First-principles data

yttrium hafnium nitride (YHfN$_{2}$) (R$\bar{3}$m), (11$\bar{2}$0)-oriented surface, 4.9 Å thin film by optB88-vdW => electron work function 3.12 eV
strontium ruthenium silicide (SrRuSi$_{2}$) (P2$_{1}$/m), (0 1 0)-oriented surface, 8.1 Å thin film by PBEsol => electron work function 3.57 eV
TiMoC (R3m), (11-20) surface, 7.5 Å film by HSE06 => electron work function 3.34 eV
nickel sulfide (NiS$_{2}$), (100) slab, ≈9 Å thick, S → Se substitution at the outermost S sites by r2SCAN => electron work function 4.96 eV
intermetallic Fe$_{4}$Ni$_{3}$ (R3m), (11$\bar{2}$0)-oriented surface, 3.7 Å thin film by r2SCAN => electron work function 3.99 eV
L12 TiAl$_{3}$ (Pm$\bar{3}$m), (1 1 1)-oriented surface, 11.4 Å thin film by LDA => electron work function 4.59 eV
Se3 Te3 Ti1 Zr2 (Cm), two-dimensional crystal, thickness of 2 layers by rVV10 => electron work function 5.15 eV
Ta2RuN3 (P-62m), (10-10) surface, 4.4 Å film by mBEEF => electron work function 4.71 eV
intermetallic W$_{4}$Ni$_{9}$ (R$\bar{3}$m), (10$\bar{1}$1)-oriented surface, 11.8 Å thin film by GAM => electron work function 4.50 eV
Zr3Ga3Al (C2/m), (001) surface, 12.6 Å film by HSE06 => electron work function 3.86 eV
As1 B1 Ba1 Ir2 (I4mm), (1 0 0)-oriented surface, 11.9 Å thin film by MS-PBEl => electron work function 3.54 eV
intermetallic TaMnRuGa (F$\bar{4}$3m), (1 1 0)-oriented surface, 4.3 Å thin film by PBEsol => electron work function 4.52 eV